| formula | space group | system | theory | remark | formation energy from the elements [eV atom⁻¹] | experiment |
|---|---|---|---|---|---|---|
| AlSc2GaO6 | R3, No. 146 | - | DFT-PBEsol | - | -3.06 | - |
| AlGa3As2Sb2 | P3m1, No. 156 | - | DFT-PBE | - | -0.24 | - |
| Li4GeSiS6 | Cm, No. 8 | - | DFT-PBE | - | -0.99 | - |
| Hg3O2Cl2 | P21/c | - | PBE+D4 | doubtful: it includes the strain energy of another functional's geometry | -0.51 | - |
| B1 indium nitride | - | - | DFT-PBEsol | - | 0.12 | InN (P63mc): formation enthalpy = -4.2 kcal/mol (298 K) |
| GeSb2Se4 | R-3m, No. 166 | - | PET-OMAD-S (machine-learned potential) | doubtful: it relaxed to a cell whose proportions differ from the given one's by over 8% | -0.08 | - |
| Ta2ZrHfSe8 | - | ultrathin sheet | DFT-PBEsol | doubtful: it includes the strain energy of another functional's geometry | -1.01 | - |
| IrTiZr2Hf4Si8 | Pm, No. 6 | - | DFT-PBEsol | - | -0.80 | - |